ScWC2 (R-3m)
functional: DFT-r2SCAN
depth of absorption at 30.4 nm by TDDFT: 10.3 nm
depth of absorption at 58.4 nm by TDDFT: 6.4 nm
reflectance at 30.4 nm by TDDFT: 2.65 %
reflectance at 58.4 nm by TDDFT: 29.7 %